* Li6NH3 (No. 148): PBE atomic volume 10.9 Å³/atom
* Ta3EuN5 (No. 63): r²SCAN magnetic moment 0.72 μB/atom
* Cs2FeF6 (I4/mmm): HSE06 largest site-resolved magnetic moment 3.23 μ_B, net magnetization 0.25 T, energy advantage of parallel spin alignment over the best alternative arrangement 0.0 meV per magnetic atom
* Pd5MgP (No. 123): r²SCAN enthalpy of formation -0.61 eV per atom